MnCN2 (R-3m)
functional: r²SCAN and HSE06
optical dielectric constant: 4.39
ionic dielectric constant: 7.05
n: 2.10
double refraction: 0.740
electronic zero-frequency reflectivity R(0): 0.125
electronic polarisability: 5.77 Å³ per formula unit

orthorhombic Pr₂SiO₄Te
functional: r2SCAN
c_V(298 K): 0.306 J g⁻¹ K⁻¹

MgCa₂Li₄Si₂N₆ (C2/m), free carriers (electrons)
functional: r²SCAN + spin-orbit coupling
Seebeck coefficient at 900 K and a carrier concentration of 1e+18 cm⁻³: -707 uV/K
Seebeck coefficient at 900 K and a carrier concentration of 1e+19 cm⁻³: -509 uV/K
Seebeck coefficient at 900 K and a carrier concentration of 1e+20 cm⁻³: -317 uV/K
Seebeck coefficient at 900 K and a carrier concentration of 1e+21 cm⁻³: -158 uV/K

Sr₃B₂N₄ (Pm3̄m)
functional: r2SCAN
average longitudinal optical (LO) phonon energy: 45 meV

Sr₅As₂OS (P4/mmm)
functional: r²SCAN+rVV10
average vibrational frequency of the strontium atoms: 110 cm-1
average vibrational frequency of the arsenic atoms: 119 cm-1
average vibrational frequency of the oxygen atoms: 342 cm-1
average vibrational frequency of the sulfur atoms: 154 cm-1

ZrHf₂N₂ (R3̄m)
functional: r2SCAN
average linear TEC at T = 1000 K: 7.5 10⁻⁶/K
average linear TEC at T = 1300 K: 7.6 10⁻⁶/K

Na₂Ni₃P₂O₁₀H₂ (C2/m)
functional: r²SCAN+U
ΔE_hull: 0.0 meV atom⁻¹
ρ: 3.82 g/cm3

Cu₂AgPS₄ (Pmn2₁), T = 300 K
functional: r2SCAN
median MFP of heat-carrying phonons: 68 nm
median v_g of heat-carrying phonons: 2.1 km s⁻¹
median lifetime of the phonons responsible for heat conduction: 23 ps